Calculated properties

Within r²SCAN, N incorporated on the O sublattice (NO) in rhombohedral LaAlO<sub>3</sub> is found to have a metastable charge-state transition level (3+/2+) referenced to the VBM of 0.37 eV, a metastable charge-state transition level (2+/+) referenced to the VBM of 0.25 eV and a metastable charge-state transition level (+/0) referenced to the VBM of 0.63 eV.